Calculated properties

Formula, Symmetry, System, Functional, Remark, Result
AlI3 adsorbed on Al/Sc-terminated Al3Sc(111) precovered with 2.5 Me-amd per nm², -, "2.03 nm² cell, Me-amd: N,N'-dimethylacetamidinate", rev-vdW-DF2, an adsorbed state may be short-lived; it may split as it lands, q_Bader(ads) -1.24 e; ΔWF on adsorption 0.34 eV; ω_max of the adsorbate (harmonic) 289 cm⁻¹
"Ga-substituted Pbca Hf0.5Zr0.5O2 (antipolar orthorhombic), Ga/(all cations) = 12.5%, compensating O vacancy site fraction = 3.12%", -, "on a (111) polar-phase template at +2% epitaxial strain, in its own energetically favored orientation, one Hf14Zr14Ga4O62 quasirandom configuration", r2SCAN+rVV10, -, average Bader charge per Ga atom 2.00 e; average Bader charge per Hf atom 2.72 e; average Bader charge per Zr atom 2.69 e; average Bader charge per O atom -1.35 e
anatase O2Ti, -, "vanadium on the Ti site, N↑ − N↓ equivalent to 1 μB at q = +2 and 0 μB at q = +1", r²SCAN, the same atoms are lower as another defect; one charge would lose its carrier to a band; the host also self-traps holes; such energies were too low in their lab check, "vertical excitation energy from the VBM to the defect level, initial charge state +2 1.11 eV"
"Ce-doped monoclinic ZrO2 (P21/c, 12.5% of cation sites) with the dopants successively filling adjacent cation planes perpendicular to the a axis of the polar phase", -, fully relaxed Zr28Ce4O64 supercell, r2SCAN+rVV10, not checked against measurements, "B_VRH 150 GPa; Hill shear modulus, G_H 86 GPa"
h-BN, P6_3/mmc, "V_B-Be_B associate, at the measured lattice, charge -1, spin 1/2, about C1 symmetry, nucleus: B with 3 N at 1.39 to 1.45 Å, 1.39 Å from the atom with the most spin", DD-PBE0 on HSE06 geometries, -, isotropic ¹¹B hyperfine coupling constant -13.3 MHz; A_dip(¹¹B) (A∥ = A_iso + 2A_dip) 6.86 MHz; ¹¹B nuclear quadrupole coupling eQV_zz/h 3.62 MHz; spin-up minus spin-down electron count in the atom's Voronoi cell 0.006 electrons
near-interface O interstitial in HfO2/Si(001), -, "0.5 Å into the amorphous HfO2 from interface 1, the upper (001) face of Si against HfO2, bonded to 1 Hf + 2 Si at charge 0, bonded to 1 Hf + 1 Si at charge -2, Fermi level at the VBM of Si, against O2 molecules", HISS, one site in one model; includes a wider rearrangement of the stack; not converged with the cell's size; not checked against measurements, "formation energy, charge state -2 -0.66 eV"
"SiH2I2* → SiHI2* + H* elementary reaction on Si-terminated PtSi ((011) facet, axes b < a < c) with an Pt precoverage of 17.7 per nm²", -, surface cell area 1.58 nm², RPBE//rev-vdW-DF2, the saddle is mainly another motion than the bond's breaking, "E_a,app (from the gas-phase reactant) 0.03 eV; transition-state destabilization relative to the clean surface, both energies referenced to the gas (positive = less stable) -0.73 eV"
SiO2/4H-SiC(11-20) stack, -, Si atom (bonded to 3 O at 1.61 to 1.67 Å and 1 Si at 2.37 Å; 1.1 Å from the defect's centre; 2.1 Å into the amorphous SiO2 from the interface) at an O vacancy (charge -2; 2.0 Å into the amorphous SiO2 from the interface) in a stack, PBEsol ΔSCF on HSE06 geometries, atoms' shifts narrowly missed their lab check; one small model of the interface; its carriers may lie in a trap of the stack's own; the defect has rebonded away from its first site; the frozen core made Si's shifts 12% too large in test molecules, contribution of final-state screening to the silicon 2p XPS shift compared with the same atom without the defect -0.31 eV
amorphous In-Ga-Zn-O (In:Ga:Zn = 2:3:1), -, "O atom (neighbours Ga at 1.84 Å (which has 4 O), Ga at 1.86 Å (4 O), Ga at 2.00 Å (4 O); 3.69 Å from the defect) at interstitial H (charge -1; as H on metal; nearest metals Ga at 1.7 Å, Zn at 1.8 Å, Ga at 2.7 Å, Ga at 3.1 Å and In at 3.2 Å)", r²SCAN, such values missed their lab check; a learned potential made the glass; usually not the lowest form at this charge, electric quadrupole coupling constant C_Q of the O-17 nucleus 4.83 MHz; EFG tensor asymmetry 0.68
a-In-Zn-O (cation ratio In:Zn = 2:1), -, "Zn atom (neighbours O at 1.96, 2.07, 2.14 and 2.16 Å; H at 1.82 Å; nearest metal Zn at 2.96 Å; 1.82 Å from the defect) at two interstitial H from a split H2 (charge 0; as one H on metal and a hydroxyl; the metals nearest to either H are Zn at 1.8 Å, In at 2.0 Å, Zn at 2.5 Å, In at 2.6 Å and In at 2.6 Å)", HSE06 ΔSCF on r2SCAN geometries, not checked against measurements; a learned potential made the glass, "E_B(Zn 2p) − ⟨E_B(Zn 2p, defect-free film)⟩ 0.10 eV"
low-cristobalite SiO2(101) (single-silanol coverage: 4.9 nm⁻²), -, "band of the antisymmetric Si-C stretch of CH3 bonded to Si (mixed with the rock of CH3 bonded to Si; one mode per cell) at the reacting site after the step O-H* + SiMe3(NMe2) → O-SiMe3* + HNMe2, cell area 1.6 nm²", GGA-PBEsol, the product may have lower forms, mean internuclear distance r of the bonds taking part in the stretch 1.867 Å
wurtzite GaN, P63mc, "Cd on Ga's site next to Mg on Ga's site, net spin 1 μB at charge -1 and 0 μB at charge -2", HSE, "the pair isn't bound at some charges; such barriers missed their lab check, and real ones can be far lower", "height of the crossing point above the initial-state minimum in the configuration coordinate diagram, electron capture at q = -1 0.92 eV; ΔE_b for e⁻ capture (Marcus), initial charge state -1 1.37 eV; Marcus barrier height for hole trapping at the defect with charge -2 0.23 eV"
ruthenium interstitial in amorphous ZrSiO4, -, "charge q = +1, E_F − E_VBM = E_g/2, mean of the per-cell minimum-energy sites", r²SCAN, not checked against measurements; a learned potential made the glass, formation energy in the Ru-rich limit (bulk Ru reference) 2.54 eV; E_sol (ref. free Ru atom) -3.73 eV
"initially bare GaAs(110), after adsorbing 8.9 HCl per nm²", -, "removal of one surface atom as GaCl3(g), 1.35 nm² cell", RPBE//r2SCAN+rVV10, "not checked against measurements; a rebuilt layer, which a real surface needn't reach; an upper bound", "lowest removal energy found among the sites, with any ligands supplied by the surface -0.07 eV"
amorphous In-Ga-Zn-O (In:Ga:Zn = 5:1:3), -, "O atom (bonded to 2 In and 1 Ga; 3.74 Å from the defect) at interstitial H (charge +1; as a hydroxyl; nearest metals Ga at 2.3 Å, In at 2.5 Å, Ga at 2.8 Å, In at 2.9 Å and Zn at 3.0 Å)", HSE06 on r2SCAN geometries, "such values missed their lab check; a learned potential made the glass; includes a lasting rearrangement of the glass; the sign means little, as η is near 1", electric quadrupole coupling constant C_Q of the O-17 nucleus 4.20 MHz
bilayer of α-In2Se3-type In2S3 (fourfold side down) on α-In2Se3-type In2S3 (fourfold side up) midway between AcBbA BcCaB and AcBbA CaAbC stacking, -, "biaxial strain of +2%, stacking sequence read from the bottom up, capital letters denote anions", optB86b-vdW, "not checked against measurements; a layer's own planes slip at some shifts, so it may keep its form only by symmetry", interlayer sliding energy measured from the AcBbA BcCaB registry 23.90 meV per unit cell; d_int (distance between the layers' facing atomic planes) 3.070 Å
amorphous In-Ga-Zn oxide (In:Ga:Zn = 1:4:1), -, "Ga atom (neighbours O at 1.86, 1.87, 1.90, 2.00 and 2.00 Å; nearest metal Zn at 3.09 Å; 4.56 Å from the defect) at an O vacancy holding one H (charge 0; as H on metal; the missing O was bonded to 2 Ga; nearest metals Ga at 1.7 Å, Ga at 2.1 Å, Ga at 2.7 Å, Zn at 2.8 Å and Zn at 3.1 Å)", HSE06 on r2SCAN geometries, a learned potential made the glass; it may ionize in a larger cell; this form is never the stable one in HSE06, s-projected atomic spin population (PAW sphere) 0.002 electrons; n_p↑ − n_p↓ within the atomic PAW sphere 0.001 electrons; d-orbital spin population in the atom's PAW sphere 0.000 electrons
4H-CSi, -, "Si vacancy neighboring vanadium on the Si site, 4H polytype, charge -2, spin 1/2, on the hexagonal site of Si and the quasi-cubic site of Si, about C1 symmetry, nucleus: V with 4 C at 1.77 to 2.08 Å, part of the defect, 4.38 Å from the atom with the most spin", HSE, "transition-metal guests' couplings missed their lab check; the ground state is unsure; the orbital term is left out, and may be large", weakest principal component of the vanadium-51 hyperfine coupling 0.78 MHz; middle ⁵¹V HFC tensor eigenvalue (sorted by absolute value) -6.29 MHz; principal ⁵¹V hyperfine coupling constant of largest magnitude 14.8 MHz; core-polarization contribution to the isotropic ⁵¹V hyperfine coupling constant 19.2 MHz
"thermal ALD of Ni on Ni(111) from Ni(EtCp)2, then H2O2", -, "doses: 10 Pa for 2 s then 100 Pa for 10 s, with 5 s purges", a mean-field microkinetic model on RPBE//rev-vdW-DF2 (worse than guessing on published processes), "this model missed its lab check; the model has no sink for the precursor's carbon, so any that stays limits growth; no growth of Ni; that may be false, as this functional puts deposition too far uphill", net growth per cycle of nickel at a deposition temperature of 100 °C 0.00 atoms/nm²; net growth per cycle of nickel at a deposition temperature of 200 °C 0.00 atoms/nm²; net growth per cycle of nickel at a deposition temperature of 300 °C 0.00 atoms/nm²; net growth per cycle of nickel at a deposition temperature of 400 °C 0.00 atoms/nm²
a-In-Zn-O (cation ratio In:Zn = 1:2), -, metal with a share of the trapped electrons at interstitial H (charge -1; with two electrons trapped on metals), r²SCAN, "such values missed their lab check, which had only other elements; a learned potential made the glass; most sites may ionize in a larger cell; most sites include a lasting rearrangement of the glass; most sites are probably less stable than at charge +1", "32-site mean of the magnitude of C_Q = eQV_zz/h for In-115 where the atom in question is In 274 MHz; ¹¹⁵In quadrupole coupling e²qQ/h (C_Q), smallest magnitude among 32 sites occupied by In 103 MHz; magnitude of the ¹¹⁵In NQCC C_Q, highest of 32 In-occupied sites 501 MHz; spread (1 s.d.) in the absolute value of the nuclear quadrupole coupling constant C_Q of ¹¹⁵In among 32 sites where the atom is indium 100 MHz; absolute value of C_Q(¹¹⁵In), averaged over the 12 sites with 3-fold oxygen coordination 341 MHz; absolute value of C_Q(¹¹⁵In), averaged over the 16 sites with 4-fold oxygen coordination 258 MHz"
β-Si3N4(0001) with 6.0 NH2/nm² and 6.0 NH/nm², -, "band of the twist of NH2 bonded to Hf and Si (mixed with the wag of NH2 bonded to Hf and Si; 2 modes per cell) at the reacting site before the step N-H* + N-HfCl3* → (N)2HfCl2* + HCl (earlier: HfCl4 binds at N-H and loses Cl as HCl), cell area 1.5 nm²", GGA-PBEsol, not checked against measurements, absolute IR intensity A per cell (E-field perpendicular to the surface) 29 km/mol
tetragonal GeO2, -, "Ga_Ge-Al_Ge associate, most stable geometry for each charge state", HSE, not checked against measurements, transition level ε(1-/0) measured from the VBM 0.24 eV; pressure coefficient of the energy separation from the VBM up to the (0/-1) level -6 meV/GPa; d[E_C − ε(0/-1)]/dP 58 meV/GPa
wurtzite GaN with Be on 4.17% of the cation sites and Si on 4.17% of the cation sites, -, "stress-free, one quasi-random Ga44Be2Si2N48 cell", r2SCAN+rVV10, -, average Bader charge per Ga atom 1.67 e; average Bader charge per Be atom 1.73 e; average Bader charge per Si atom 3.14 e; average Bader charge per N atom -1.73 e
2H-MoSe2, -, Ba_Mo defect, HSE, a charge may not be stable; a further charge may be stable, maximum stable charge state 1 e; minimum stable charge state -2 e